DFT results

crystal	space group	system	functional	remark	formation energy [eV/atom]
SrY2S3	P-3m1	initialized in form 1 of P-3m1	HSE	doubtful: it includes the strain energy of another functional's geometry	-2.20
Sr2S3	P-1	-	PET-MAD-S 1.6 (machine-learned potential)	-	-1.85
Ni2HfGe2	I4/mmm	-	MS0	-	-0.53
In4O3	I4/mmm	-	MACE-MPA-0 (machine-learned potential)	-	-0.85
NiNa2Mn2O6	R3	-	HSE	doubtful: it includes the strain energy of another functional's geometry	-1.73
BaFe2Ga5	Immm	-	r²SCAN	-	-0.17
Mo4Cr3WMn4Si4	P-43m	-	SevenNet-l3i5 (machine-learned potential)	-	-0.22
Pd2Ni2SnGe	C2/m	-	SevenNet-0 (machine-learned potential)	-	-0.43
Mo2GaC	P-6m2	-	RPA@r2SCAN	-	-0.10
Li4Sc2Al2Se3S5	P1	-	r²SCAN	doubtful: it includes the strain energy of another functional's geometry	-1.58
CuAu2Sn4	C2/m	-	MACE-MPA-0 (machine-learned potential)	-	-0.11
TlGeS3	P-31m	-	r2SCAN+rVV10	-	-0.32